silicon carbodiimide nitride (Aea2), O replacing N (ON), at the 8b Wyckoff position with 1 C nearest neighbours, average distance 1.21 Å | DFT-r2SCAN | distance from the O atom to its nearest neighbour, C (charge +1): 1.21 Å | displacement of the O atom from the lattice site (charge +1): 0.04 Å | distance from the O atom to its nearest neighbour, C (charge 0): 1.33 Å | displacement of the O atom from the lattice site (charge 0): 0.10 Å | distance from the O atom to its nearest neighbour, C (charge -1): 1.38 Å | displacement of the O atom from the lattice site (charge -1): 0.37 Å